DFT results

- Ir (iridium) [Fm-3m, #225], isolated 0.77 nm thick (100) slab, 4 atomic layers: r2SCAN meta-GGA (remark: this method missed its lab check on elements' work functions) workfunction ϕ 5.68 eV
- adsorbed CHC on the (111) surface of rhodium, 1.01 nm² cell: rev-vdW-DF2 (remark: the surface itself rearranges) work function Φ at 4.0 nm⁻² 4.66 eV, average net Bader charge on each adsorbate at 4.0 nm^-2 -0.50 e, work function Φ at 5.0 nm⁻² 4.50 eV, average net Bader charge on each adsorbate at 5.0 nm^-2 -0.48 e, work function Φ at 6.0 nm⁻² 4.31 eV, average net Bader charge on each adsorbate at 6.0 nm^-2 -0.44 e